Calculated properties

crystal & symmetry & case & functional & ZT_max (n-type, T = 600 K, κ$_{ph}$ scaled from 300 K) \\
\hline
orthorhombic NaSb$_3$O$_4$Cl$_2$ & Amm2 & - & derived from AMSET without the carriers' screening of phonons (r²SCAN's bands fitted to HSE06's, with spin-orbit coupling), and from the phonons' Boltzmann equation (r²SCAN+rVV10) & 0.094 \\
rhombohedral BiSb$_3$Te$_6$ & R3m & - & derived from AMSET without the carriers' screening of phonons (r²SCAN's bands fitted to HSE06's, with spin-orbit coupling), and from the phonons' Boltzmann equation (r²SCAN+rVV10) & 0.469 \\
tetragonal Cu$_2$BeGeSe$_4$ & I$\bar{4}$ & temperature: 300 & derived from AMSET without the carriers' screening of phonons (r²SCAN's bands fitted to HSE06's, with spin-orbit coupling), and from the phonons' Boltzmann equation (r²SCAN) & 0.298 \\
orthorhombic Sc$_2$SeS$_2$ & Immm & - & derived from AMSET without the carriers' screening of phonons (r²SCAN's bands fitted to HSE06's, with spin-orbit coupling), and from the phonons' Boltzmann equation (r²SCAN+rVV10) & 0.159 \\
Hf2N2S & Immm & - & derived from AMSET without the carriers' screening of phonons (r²SCAN's bands fitted to HSE06's, with spin-orbit coupling), and from the phonons' Boltzmann equation (r²SCAN+rVV10) & 0.121 \\
Cu2ZrSe2S & C2/m & - & derived from AMSET without the carriers' screening of phonons (r²SCAN's bands fitted to HSE06's, with spin-orbit coupling), and from the phonons' Boltzmann equation (r²SCAN) & 0.519 \\
Al2GeTe & I-42d & - & derived from AMSET without the carriers' screening of phonons (r²SCAN's bands fitted to HSE06's, with spin-orbit coupling), and from the phonons' Boltzmann equation (r²SCAN) & 0.16 \\
monoclinic AgZnInSe$_3$ & Cm & - & derived from AMSET without the carriers' screening of phonons (r²SCAN's bands fitted to HSE06's, with spin-orbit coupling), and from the phonons' Boltzmann equation (r²SCAN+rVV10) & 0.41 \\